diamond-cubic Ge in Fd-3m, In_Ge-V_Ge complex, at the measured lattice, charge -2, spin 1/2, about C2h symmetry, nucleus: Ge with 4 Ge at 2.45 to 2.48 Å, 4.16 Å from the atom with the most spin, mean of 4 alike by PBEsol on HSE06 geometries (remark: probably depends on the cell's size; sensitive to the k-mesh) → net unpaired spin inside the atomic Voronoi polyhedron 0.010 electrons
monoclinic HfO2, Si_Hf-Cu_i complex, charge 0, spin 1/2, about C1 symmetry, nucleus: Hf with 7 O at 2.04 to 2.24 Å, 5.13 Å from the atom with the most spin by HSE06 → net unpaired spin inside the atomic Voronoi polyhedron 0.005 electrons, d-orbital spin population in the atom's PAW sphere 0.006 electrons
Si2N2O in Cmc21, Al on Si's site next to Al on Si's site, charge +1, spin 3/2, about C1 symmetry, nucleus: Si with 1 O at 1.61 Å and 3 N at 1.71 to 1.74 Å, 1.74 Å from the atom with the most spin, mean of 2 alike by DD-PBE0 on HSE06 geometries → net unpaired spin inside the atomic Voronoi polyhedron -0.002 electrons
hexagonal La2O3 in P-3m1, Ni on La's site, charge -2, spin 1/2, about C1 symmetry, nucleus: La with 7 O at 2.37 to 2.75 Å, 4.63 Å from the atom with the most spin by DD-PBE0 on HSE06 geometries → net unpaired spin inside the atomic Voronoi polyhedron 0.003 electrons
beta-Si3N4, Al_Si-B_Si complex, charge -1, spin 1/2, about Cs symmetry, nucleus: Si with 4 N at 1.73 to 1.74 Å, 3.39 Å from the atom with the most spin, mean of 2 alike by r2SCAN on HSE06 geometries → net unpaired spin inside the atomic Voronoi polyhedron 0.000 electrons
3C-SiC in F-43m, Ag on Si's site, 3C polytype, charge -2, spin 1/2, about C3v symmetry, nucleus: Si with 4 C at 1.84 to 1.91 Å, 1.84 Å from the atom with the most spin, mean of 3 alike by DD-PBE0 on HSE06 geometries → net unpaired spin inside the atomic Voronoi polyhedron 0.008 electrons
diamond cubic Si, Au_Si-Na_i complex, charge +1, spin 1/2, about Cs symmetry, nucleus: Si with 4 Si at 2.33 to 2.36 Å, 2.33 Å from the atom with the most spin, mean of 2 alike by DD-PBE0 on HSE06 geometries (remark: the ground state is unsure) → net unpaired spin inside the atomic Voronoi polyhedron 0.034 electrons
α-Al2O3, Cl_O-Y_Al complex, charge +2, spin 1/2, about C1 symmetry, nucleus: Y with 9 O at 2.07 to 3.01 Å and 1 Cl at 2.55 Å, part of the defect, 4.1 Å from the atom with the most spin by PBEsol on HSE06 geometries → net unpaired spin inside the atomic Voronoi polyhedron 0.012 electrons
MgO in Fm-3m, Sc on Mg's site next to Ti on Mg's site, charge +1, spin 1, about C2v symmetry, nucleus: Ti with 6 O at 2.13 to 2.16 Å, part of the defect and with the most spin by DD-PBE0 on HSE06 geometries → net unpaired spin inside the atomic Voronoi polyhedron 1.592 electrons
wurtzite GaN, Li_Ga-P_N complex, charge +1, spin 1/2, about C1 symmetry, nucleus: P with 1 N at 1.75 Å, 1 Li at 2.28 Å and 2 Ga at 2.32 to 2.33 Å, part of the defect and with the most spin by HSE06 (remark: this charge is never the stable one) → net unpaired spin inside the atomic Voronoi polyhedron 0.470 electrons, s-orbital spin population in the atom's PAW sphere 0.019 electrons, p-orbital spin population in the atom's PAW sphere 0.276 electrons, d-orbital spin population in the atom's PAW sphere 0.006 electrons
zinc blende GaAs in F-43m, Ir_i, charge +2, spin 1/2, about Cs symmetry, nucleus: Ir with 4 As at 2.42 to 2.46 Å and 1 Ga at 2.43 Å, part of the defect and with the most spin by PBEsol on HSE06 geometries → net unpaired spin inside the atomic Voronoi polyhedron 0.366 electrons
zinc-blende SiGe in F-43m, interstitial W, an ordered alloy, charge +1, spin 1/2, about C3v symmetry, nucleus: Si with 4 Ge at 2.39 to 2.41 Å, 4.6 Å from the atom with the most spin, mean of 6 alike by DD-PBE0 on HSE06 geometries (remark: sensitive to the k-mesh) → net unpaired spin inside the atomic Voronoi polyhedron 0.003 electrons